Simulation summary

Mo diffusion along the Σ7 (21-30)[0001] symmetric tilt grain boundary in hcp Ru by r2SCAN (remark: this method missed its lab check) => segregation energy relative to the most stable site in bulk Ru (negative = favourable) -0.41 eV
H_O (one H on an O site) in amorphous In-Ga-Zn oxide with In:Ga:Zn = 1:1:2, average of 3 sites, each surrounded by 2 In + 2 Zn by HSE06 (remark: a learned potential made the glass; not checked against measurements) => reaction energy per H atom for vacancy filling by H2 gas (negative if favourable), vacancy charge +2 empty and +1 filled, E_F at the conduction band minimum -0.93 eV
HfB2 in P6/mmm, Na migration by the vacancy mechanism, on Hf's site, paired with a vacancy of Hf by r2SCAN (remark: not checked against measurements; may not be converged with the cell's size) => solute–vacancy binding enthalpy at 0 K (positive when the pair is bound) -0.58 eV
polar o-phase (Pca21) Hf0.5Zr0.5O2 (101) film with 8 layers of metal ions and vacuum on both sides, c-axis polarization, alternating hafnium and zirconium planes, NH3 uptake of 1 per 37 Å² per side by r2SCAN+rVV10 (remark: not checked against measurements; it may have no barrier to the lower form; sensitive to the arrangement of H; only metastable; the k-mesh can miss a band edge) => ionisation energy of the positively polarised face 4.06 eV, VBM depth below the vacuum level of the negative polar face 5.95 eV, electron affinity of the positive polar surface 1.50 eV, E_ea (negatively polarised face) 3.39 eV, calculated band gap (counting any surface states) 2.6 eV
amorphous HfO2 with 6.7 OH groups/nm², surface Hf atom (bonded to 6 O, and to N of the adsorbate; 3.2 Å below the adsorbate-free surface's top heavy atom) beside intact adsorbed HNEt2, θ = 0.84 nm⁻² by HSE06 ΔSCF on r2SCAN+rVV10 geometries (remark: its lab check passed, but had no case like this; one small patch, and a learned potential made the glass; less sure for a transition metal in a compound) => Hf 4f7/2 binding energy shift relative to the substrate peak 0.23 eV
monoclinic ZrO2 in P21/c, Cl on O's site next to Ta on Zr's site, charge +1, spin 1/2, on the O site with 3 Zr at a mean 2.09 Å, about C1 symmetry, nucleus: Zr with 7 O at 2.04 to 2.25 Å, 3.34 Å from the atom with the most spin by r2SCAN on HSE06 geometries (remark: hardly checked against measurements for such a metal; the isotropic part is numerically unsure by about 3 MHz; the isotropic part lacks core polarization; in a test radical the isotropic part was over 25% off the all-electron value) => ⁹¹Zr isotropic hyperfine coupling constant -10.6 MHz
surface-hydroxylated bixbyite-structured Y2O3(111) bearing 3.1 bridge-bonded OH per nm², Ti atom (in Cl3Ti; bonded to 3 Cl, and to 2 O of the surface) of the adsorbed product of the step O-H* + TiCl4 → O-TiCl3* + HCl, θ = 0.52 nm⁻² by r2SCAN+rVV10 (remark: the product may have lower forms) => min. Ti-Cl bond distance 2.29 Å, maximum bond distance r_max(Ti–Cl) 2.58 Å, shortest Ti–O bond length to the surface 1.67 Å, d_max(Ti–O) to the surface 1.86 Å, height above the topmost non-hydrogen atom of the adsorbate-free surface 0.8 Å
Ir(111) (clean), band of the Ir-C stretch of CH2 bonded to C and Ir (2 modes per cell) at the reacting site after the step ZnEt* → Zn* + Et* (earlier: ZnEt2 dissociates at its bond to Et), computational cell 1.0 nm² in area by PBEsol (remark: such values missed their lab check in r2SCAN+rVV10; the product may have lower forms) => harmonic freq. (intensity-weighted avg.) 478 1/cm
the reaction Ni(acac)2(g) + SiH3N(CH3)2(g) → NiSi(s) + 2 Hacac(g) + CH3NCH2(g) + H2(g), Hacac: acetylacetone (enol), acac: acetylacetonate by rev-vdW-DF2 (remark: this method missed its lab check, putting depositions too far uphill) => electronic contribution to the reaction energy -0.28 eV, reaction free energy at 200 °C with each gas at 1 bar -1.80 eV, reaction free energy at 300 °C with each gas at 1 bar -2.09 eV, reaction free energy at 400 °C with each gas at 1 bar -2.38 eV
rutile tin dioxide in P42/mnm, fluorine on the oxygen site next to nitrogen on the oxygen site (F_O–N_O), charge +1, spin 1/2, about C2v symmetry, nucleus: O with 3 Sn at 2.01 to 2.06 Å, 3.27 Å from the atom with the most spin, mean of 2 alike by HSE06 => ¹⁷O HFC principal value A_ii (lowest in magnitude) 1.18 MHz, ¹⁷O principal hyperfine coupling constant (middle by magnitude) 1.28 MHz, principal component of A(¹⁷O) with the largest absolute value 1.85 MHz, core-polarisation term of the isotropic ¹⁷O HFCC -0.33 MHz
addition reaction W((CH3)3CN)2(N(CH3)2)2 + CH3OH → W((CH3)3CNH)((CH3)3CN)(N(CH3)2)2(CH3O) in the gas phase by ωB97M-V//ωB97X-D3(BJ) => Eckart tunnelling factor κ at 100 °C for the highest TS 3, Eckart tunnelling factor κ at 200 °C for the highest TS 1.9, Eckart tunnelling factor κ at 300 °C for the highest TS 1.6, Eckart tunnelling factor κ at 400 °C for the highest TS 1.4
Mg-doped wurtzite ZnS with Mg on 25% of cation sites, zero stress, one Zn36Mg12S48 SQS supercell, best unconstrained minimum-energy path found for switching 48 f.u. by r2SCAN+rVV10 (remark: not checked against measurements) => polarization reversal barrier 76.3 meV per formula unit
Si-doped InSb (F-43m, 9.0×10²⁰ cm⁻³, 6.25% of In sites substituted), neutral impurity centers of point symmetry -43m, periodically repeated, lattice vectors from the r2SCAN+rVV10 pristine crystal by r2SCAN (remark: not checked against measurements) => mean Si nearest-neighbour bond length 2.659 Å, Si displacement from the substitutional site 0.00 Å, average nearest-neighbor distance of the replaced atom in the undoped crystal 2.824 Å
SiI2 adsorbate on the silicon-terminated (110) face of Mo3Si already covered by 11.8 additional silicon atoms per square nanometer, slab area 1.35 × 10⁻¹⁴ cm² per cell by rev-vdW-DF2 (remark: the surface itself rearranges; an adsorbed state may be short-lived) => shortest bond from adsorbate Si to surface Si 2.38 Å, longest I–Si bond in the adsorbed species 2.51 Å
diamond cubic silicon, sulfur at a substitutional site next to tellurium at a substitutional site (S_Si–Te_Si), charge +1, spin 1/2, about Cs symmetry, nucleus: Si with 4 Si at 2.35 to 2.37 Å, 5.87 Å from the atom with the most spin, mean of 2 alike by DD-PBE0 on HSE06 geometries (remark: probably depends on the cell's size; sensitive to the k-mesh) => atomic spin population (Voronoi partitioning) 0.008 electrons
Al(CH3CH(CH2)CH3)2(Me-amd) adsorbed on Al-terminated RuAl(100), Me-amd: N,N'-dimethylacetamidinate by detailed balance with unit sticking on rev-vdW-DF2 (remark: this method missed its lab check on binding energies) => log10 k_des (s⁻¹) at 200 °C 1.7